Simulation summary

According to PET-MAD-S 1.6 (machine-learned potential), an atomically thin sheet of Bi<sub>2</sub>Sc<sub>3</sub>InSb<sub>2</sub>Te<sub>12</sub> has a mixing energy relative to isostructural BiIn<sub>2</sub>SbTe<sub>6</sub> and BiSc<sub>2</sub>SbTe<sub>6</sub> sheets of 1.576 meV/atom.